Calculated properties

monoclinic GeS2Se2Sn [P2_1/m], two-dimensional crystal, 3L
functional: rVV10
remark: doubtful: the gap is so narrow that the bands may be inverted
reciprocal of the direction-averaged inverse hole effective mass: 0.465 m₀

BiSb5Se6Te3 [Cm]
functional: r²SCAN+D3(BJ)-ATM+SOC
remark: doubtful: it includes the strain energy of another functional's geometry
ΔEf: -0.19 eV atom⁻¹

monoclinic Cr2HfN5Zr2 [C2/m], (001) face, 9.8 Å thick layer
functional: HSE06 hybrid DFT
calculated Eg: 0.00 eV

tetragonal ordered Hf0.8Zr0.2C [I4/mmm], (110) face, 6.9 Å thick layer
functional: r2SCAN meta-GGA
work function φ: 3.80 eV

rhombohedral CoNi2Sn4 [R-3m], substitutional iron on the nickel site (Fe_Ni), sublattice concentration 1/8
functional: r2SCAN meta-GGA
electronic DOS in a window of about ±0.4 eV centered on the Fermi energy: 0.477 states/eV per atom
spin polarisation of the electronic states near the Fermi level: -29.59 %
maximum atom-resolved spin moment: 2.388 μB

tetragonal Ca2InPd4Sb3 [P-4m2], neutral palladium-on-calcium antisite (Pd_Ca), 30-atom supercell, elemental reference states
functional: HSE06 hybrid DFT
remark: doubtful: it includes the strain energy of another functional's geometry
ΔEf: 2.71 eV

orthorhombic BBaPd4 [Pnma]
functional: r2SCAN meta-GGA
unit cell dimension a: 6.141 angstrom
b-axis length: 5.639 angstrom
length of lattice vector c: 12.06 angstrom
density: 9.123 g cm⁻³
mean NN distance: 2.294 angstrom
minimum atomic pair distance r_min: 2.087 angstrom

tetragonal Fe3Ti2Zr [P4/mmm], neutral vacancy on the titanium sublattice (V_Ti), 54-atom supercell, elemental reference states
functional: HSE06 hybrid DFT
remark: doubtful: it includes the strain energy of another functional's geometry
ΔEf: 4.64 eV

monoclinic Ba5Bi2O2 [C2/m], (001) face, 15.5 Å thick layer
functional: HSE06 hybrid DFT
ionisation energy: 2.99 eV

orthorhombic Ir2La5Sb [Fmmm], neutral vacancy on the antimony sublattice (V_Sb), 32-atom supercell, elemental reference states
functional: r2SCAN meta-GGA
ΔEf: 3.70 eV

Mg5ZnGa2 [P63/mmc], Ca substituting for Mg (4-fold site), 1 in 30
functional: PET-MAD-S 1.6 (machine-learned potential)
energy of substitution: -0.34 eV

triclinic C3MoSi3Ti8 [P1], near pair
functional: PET-OMAD-S (machine-learned potential)
pair binding energy (negative = bound): 0.067 eV